Calculated properties

Crystal	Space group	System	Functional	Remark	Result
Ga4 Mg2 Y1	C2/c, No. 15	-	PET-OMat-S (machine-learned potential)	-	bulk modulus 57 GPa
Fe3 Ge2 Pb1	P6/mmm, No. 191	-	LDA (VWN)	-	net moment 0.55 μB per atom
ZrTiSe4	P2/m	Al substituting for Ti, 1 in 4	TM	-	density of states within about 0.4 eV of the Fermi level 0.221 states/eV per atom
Al4 Ba1 Sr1	F-43m, No. 216	Sr_{Ba}[0], supercell of 24 atoms	DFT (LDA)	-	density of states within about 0.4 eV of the Fermi level 0.524 states/eV per atom
Hg1 Te2 Zn1	P3m1, No. 156	Cl_{Te} (next to 4 Hg), 1 out of 16	DFT-HSE06	-	substitution energy 0.47 eV
Al2 Ca1 O4	P2₁/m, No. 11	Cr_{Al} (site 2 of 2), 1 out of 8	DFT-HSE06	-	theoretical widest gap near the Fermi level 5.569 eV; theoretical gap between filled and empty levels 5.569 eV; net spin moment of the cell 3 μB; largest spin moment on one atom 2.531 μB
Mo3WCo2Ni8Cu2	I4/mmm	-	PET-OMat-S (machine-learned potential)	-	transverse speed of sound in a polycrystal 2.494 km/s; elastic Debye temperature 365.0 K
Hf5 Pd1	P2/m, No. 10	-	DFT-PBEsol	-	density of states within about 0.4 eV of the Fermi level 1.167 states/eV per atom
Al1 Ca1 Cu2	P6₃/mmc, No. 194	(10-10) face, thickness t = 10.9 Å	r2SCAN+D3(BJ)-ATM	-	surface energy 1.61 J/m²
Bi2 La1 Sb2	Cmcm, No. 63	(001) face, thickness t = 9.5 Å	DFT (LDA)	doubtful	density of states within about 0.2 eV of the Fermi level 0.358 states/eV per atom
Ga5 Mo1 Sc2	I4mm, No. 107	Mg_{Sc}, 1 out of 8	DFT-HSE06	-	substitution energy 1.38 eV
BaSiSe3	C2/m	As substituting for Se (3-fold site), 4.17% As	mBEEF	-	net spin moment of the cell 1.001 μB; largest spin moment on one atom 0.344 μB
Mg2OS	Pmmn	neutral Mg interstitial, 32-atom cell, from the pure elements	DFT (LDA)	doubtful: it includes the strain energy of another functional's geometry	defect formation energy 5.32 eV
K2 O4 Pt1 Rb1	I-4m2, No. 119	-	WC	doubtful: it includes the strain energy of another functional's geometry	energy of formation -1.16 eV per atom
Al1 Ga5 P4 Sb2	Pmm2, No. 25	V_{Al}[0], supercell of 48 atoms	DFT-r2SCAN	-	mean outward shift of the defect site's first shell of neighbours -0.034 Å; largest shift of a host atom 0.097 Å
Ca1 Nb1 O6 Sr2	P2₁/c, No. 14	V_{O}[0] (site 1 of 3), 40-atom supercell, referenced to the pure elements	BEEF-vdW	doubtful: it includes the strain energy of another functional's geometry	defect formation energy -0.36 eV